Simulation summary

Task: estimate the ωB97X-D3(BJ) result for the saddle point for the gas-phase WF₆ + SiHCl₃ → W(SiCl₃)F₅ + HF silylation reaction (along the singlet reaction coordinate).
Answer: forming H–F bond length 1.14 Å and Mayer bond order of the forming H-F bond 0.43

Q: What does r2SCAN+rVV10 give for one Ne atom in amorphous silicon oxycarbide with 9% C and no H (modelled as Si42C10O64) (at one cell's bottleneck, in a ring of 6 Si, 1 C and 5 O atoms, centred 1.73 Å from the nearest atom of the undisturbed glass, closest contact Ne to O 2.27 Å) (remark: the glass is a bond-switching model)?
A: The diffusion jump length λ is 7.4 Å, the largest net atomic displacement in the glass network on barrier crossing is 0.0 Å, the diffusion barrier of that individual hop from its less stable site, with coarser settings is 1.24 eV and the Em of that single hop from its lower-energy site (coarser settings) is 1.25 eV.

Task: estimate the transition-state theory on optB88-vdW//r2SCAN+rVV10 result for HfI4 adsorbed on a full inhibitor layer of butanethiol (bound by BuSH → C4H9S* + ½ H2; 5.7 per nm²) on bare Ru(0001) surface (supercell area 1.57 nm², p_gas = 10 Pa) (remark: not checked against measurements; with estimated vibrations).
Answer: log10 of the equilibrium fractional coverage of the molecular (non-dissociated) precursor state at 250 °C, ignoring its reactions -9.1

Task: estimate the r2SCAN + Landauer transport result for B-for-Si substitution at the (011) twin boundary of C54-TiSi₂ (3.53 solute atoms per nm², with a the shortest axis and c the longest) (remark: this method missed its lab check on pure metals' clean boundaries; may not be converged).
Answer: excess specific resistance relative to the clean boundary 0.015 fΩ m², resistance-area product 0.842 fΩ m², mean reflection coefficient for electrons 34.0 % and Landauer G/A 0.4036 ×10¹⁵ S/m²

Task: estimate the r²SCAN result for Bi on Ge's site in diamond-cubic Ge (Fd-3m) (at the measured lattice, charge +1) (remark: such values missed their lab check; one k-point can split like atoms by about 0.3 eV).
Answer: initial-state Ge 2p core-level binding-energy shift relative to the perfect crystal, averaged over 4 atoms 2.7 Å from the defect center 0.40 eV and initial-state Ge 2p core-level binding-energy shift relative to the perfect crystal, averaged over 11 atoms 4.1 Å from the defect center 0.22 eV

Task: estimate the transition-state theory on r2SCAN+rVV10 result for the reaction O-H* + RuO4 → O-RuO3(OH)* at a full inhibitor layer of 2,2,6,6-tetramethyl-3,5-heptanedione (enol) (bound by Hthd + OH* → C11H19O2* + H2O; 1.4 per nm²) on amorphous SiO2 with 4.1 OH per nm² (1.45 nm² cell, gas at 10 Pa) (remark: not checked against measurements; one patch of a glass that a learned potential made; the product can fall back, so it assumes a further step that takes 1 s; the reference layer relaxed to a lower form; the slab has a lower form; with estimated vibrations).
Answer: log10 of the net rate per site in s⁻¹ at 150 °C, ignoring competing reactions -19.8, log10 of the net rate per site in s⁻¹ at 250 °C, ignoring competing reactions -18.3 and log10 of the net rate per site in s⁻¹ at 350 °C, ignoring competing reactions -17.3

Task: estimate the rev-vdW-DF2 result for the Sn_Al defect 4.2 Å beneath the Al/Ni-terminated (110) surface of NiAl (remark: this method missed its lab check on pure metals).
Answer: substitutional energy of Sn at the Al site (reference states: crystalline α-Sn and Al) 1.59 eV

Task: estimate the LAK on r2SCAN geometries result for an O atom (bonded to 2 In and 1 Ga; 3.11 Å from the defect) at an O vacancy holding two H (charge +2; as one H on metal and a hydroxyl; the missing O was bonded to 2 In and 2 Ga; nearest metals Ga at 1.8 Å, Ga at 2.2 Å, In at 2.4 Å, In at 2.5 Å and Zn at 3.5 Å) in non-crystalline In–Ga–Zn oxide with [In]:[Ga]:[Zn] = 4:2:3 (remark: such values missed their lab check; a learned potential made the glass; the sign means little, as η is near 1).
Answer: ¹⁷O C_Q -2.26 MHz

Task: estimate the r²SCAN result for the Σ9 (111)/(-1-15)[1-10] asymmetric tilt grain boundary in bcc Nb (remark: may depend on the cell's size).
Answer: radius of the largest interstitial hole, to the nearest nucleus 2.14 Å

Q: What does HSE06-D3(BJ)//r2SCAN+rVV10 give for the reaction Ge2H6(g) → GeH3* + GeH3* (dissociative adsorption) at two bonded surface atoms (bare Ge and bare Ge) on otherwise H-covered Si(110) (1.25 nm² cell) (remark: r2SCAN+rVV10 missed its lab check on barriers; other bonds change too; the product isn't quite the equation's)?
A: The reverse activation energy is 0.91 eV.

Q: What does B3LYP-D4/C-PCM give for the third transition state in the aqueous cleavage of the Si-O bond of SiF3-OSi(OH)3 (a cluster model of SiO2) by H3PO4 with H3O⁺ (3 further explicit waters, etchant at 1 mol/L, its parts already together, associative path; at this point: H transfer) (remark: a structure keeps a stray imaginary mode; the vibrations don't confirm a saddle)?
A: The d(Si–O) for the bond to the leaving group is 1.827 Å and the imaginary frequency (absolute value) is 27 cm-1.

Task: estimate the r²SCAN result for a Ga atom (bonded to 4 O; 3.94 Å from the defect) at interstitial H (charge -1; as H on metal; nearest metals Ga at 1.8 Å, In at 2.0 Å, Ga at 2.9 Å, In at 2.9 Å and In at 3.0 Å) in am-InGaZnO₄ (remark: not checked against measurements; a learned potential made the glass; usually not the lowest form at this charge; without the cell's charged background, about 0.2 eV higher per unit of positive charge; with the core hole its sign may differ).
Answer: initial-state Ga 1s binding energy relative to the average for gallium in the defect-free film 0.04 eV and Ga 1s binding energy shift in the initial-state approximation, relative to the same atom without the defect -0.20 eV

Task: estimate the r2SCAN-D4//ωB97X-D3(BJ) result for the gas-phase dissociation NiCl2(NHMe2) → NiCl2 + HNMe2 (remark: not checked against measurements).
Answer: bond dissociation energy D_0 1.43 eV

Q: What does ωB97X-D3(BJ) give for gaseous Zr(NH2)2(NMe2) (name: diamido(dimethylamido)zirconium)?
A: The net atomic charge of zirconium in the Hirshfeld scheme is 0.54 e, the stockholder (Hirshfeld) charge on each amido group is -0.20 e, the net Hirshfeld charge on the dimethylamide ligand is -0.13 e, the integrated spin density on the Zr atom (Hirshfeld partitioning) is 0.95, the Hirshfeld spin population per amido ligand is 0.01 and the Hirshfeld spin population on the dimethylamido ligand is 0.02.

Q: What does CCSD(T)//ωB97X-D3(BJ) give for the reaction HO₂(g) + e⁻ → OH(g) + O⁻(g) (parent molecule: hydroperoxyl radical) (remark: not checked against measurements)?
A: The Eth (thermochemical, 0 K) is 1.31 eV.

Q: What does rev-vdW-DF2 give for surface decomposition of Ta(CH₃)₂Cl₂* to Ta(CH₃)₂Cl* + Cl* on the Si termination of TaSi₂(101̄2)?
A: The Ta–Cl distance in the transition state, breaking bond is 3.12 Å, the magnitude of the imaginary frequency at the transition state in the rigid-slab approximation is 129 cm-1, the q_ads(TS), net Bader charge is -0.60 e and the ZPE correction to the forward barrier is -0.03 eV.